First-principles data

Calculations on Ti2Pd3Ag (space group P4mm) with DFT (LDA) yield a volume per atom of 14.9 Å^3/atom.
With SevenNet-l3i5 (machine-learned potential), we obtain for trigonal BaZn$_{2}$MgSi$_{2}$O$_{8}$ (space group P-3) (remark: without LO-TO splitting) a top zone-centre optical mode of 918 cm⁻¹.
With DFT-PBEsol, we obtain for tetragonal Y$_{4}$Co$_{2}$Pt$_{2}$BC (space group I4/mmm) a DOS near E$_{F}$ (about ±0.4 eV) of 0.596 states/eV per atom and a maximum phonon frequency at Γ (simulation cell) of 868.2 cm⁻¹.
Calculations on PbCd3S4 (space group Cm) with DFT-HSE06 yield a volume per atom of 26.5 Å^3/atom.
Calculations on monoclinic Ag$_{4}$In (space group C2/m) with DFT-r2SCAN yield a DOS near E$_{F}$ (about ±0.2 eV) of 0.272 states/eV per atom, an isotropically averaged Drude plasma energy of 8.330 eV and a ⟨ρλ⟩ (orientational average) of 9.651 10⁻¹⁶ Ω m².
Calculations on triclinic Ba$_{4}$BiAs$_{3}$O$_{10}$ (space group P1) with DFT-HSE06 yield a calculated smallest direct gap of 3.597 eV.
With DFT-PBEsol, we obtain for AgIn2PSe2 (space group I-4m2) (remark: without LO-TO splitting) a top zone-centre optical mode of 306 cm⁻¹.
With MVS, we obtain for K2InBiI4Br2 (space group P1) a m$_{h}$* (harmonic average over directions) of 0.282 m₀.
Calculations on trigonal ordered Ba$_{0.5}$Sr$_{0.5}$AlGaO$_{4}$ (space group P-3) (+0.5% biaxial strain in the (0001) plane) with r2SCAN+SOC yield an elastic strain energy of 0.509 meV per atom and a direction-averaged in-plane stress σ$_{ip}$ (positive for tension) of 1.159 GPa.
With DFT-PBEsol, we obtain for orthorhombic ordered Mg$_{0.75}$Cd$_{0.25}$O (space group Imm2) a transverse wave speed c$_{T}$ in a polycrystalline solid of 3.278 km/s and a Debye temperature (elastic) of 475.5 K.
With vdW-DF-cx, we obtain for tetragonal NOIF$_{4}$ (space group I4cm) (at 3 GPa) a volume per atom of 14.8 Å^3/atom.
Calculations on Ag2CdSiSSe3 (space group Cm) (+2% biaxial strain in the (001) plane, other dimensions held) with DFT-PBEsol yield a calculated bandgap of 0.31 eV.
With DFT-PBEsol, we obtain for tetragonal Ti$_{5}$MoCo$_{4}$ (space group P4/mmm) a volume per atom of 13.2 Å^3/atom.
With SevenNet-0 (machine-learned potential), we obtain for cubic Au$_{4}$In$_{7}$Pd (space group P-43m) (remark: doubtful: the cell and its end members may not have kept one structure) an energy relative to the composition-weighted average of AuIn$_{2}$ and AuPd$_{2}$ in their Fm-3m forms of -38.28 meV per atom.
With DFT-r2SCAN, we obtain for Si3GeO8 (space group R-3) a frequency of the lowest Γ-point optical mode (negative values denote imaginary frequencies) of 179.6 cm⁻¹ and a phonon thermal conductivity κ$_{ph}$ in the plane normal to c at 300 K of 14.31 W/(m K).
Calculations on orthorhombic Pt$_{2}$Al (space group Cmc2$_{1}$) with r2SCAN+rVV10 yield a DOS near E$_{F}$ (about ±0.2 eV) of 0.457 states/eV per atom.